First-principles data

PET-OMat-S (machine-learned potential) predicts that magnesium zinc oxide (Mg₂ZnO₃) [P3m1, #156] (under biaxial strain of -0.8% in the (0001) plane) has an energy relative to the unstrained cell of 0.942 meV/atom and a mean in-plane stress, positive in tension of -1.574 GPa.